Simulation summary

Task: estimate the PBEsol ΔSCF on r2SCAN+rVV10 geometries result for a C atom (bonded to H, O and 2 C) of intact adsorbed AlMe2(OiPr) on dried amorphous SiO2, with strained, exposed Si and 1.4 free OH per nm² (coverage 0.69 per nm²) (remark: its lab check passed, but had no case like this; one small patch, and a learned potential made the glass; the surface is metastable, as it has a lower form; at best metastable, as a reacted form is lower).
Answer: C 1s BE (vs. E_vac of the adsorbate-free surface, one-point calibration to experiment) 292.73 eV